Calculated properties

Bi3InBa3 (Cmcm, no. 63), no spin; r2SCAN; calculated minimum direct band gap: 0.84 eV
ZnGaAlAs2Se (P3m1); HSE06; calculated minimum direct band gap: 1.71 eV; crystallographic density D_x: 4.70 g/cm3; E_compound − E_competing phases: 8 meV/atom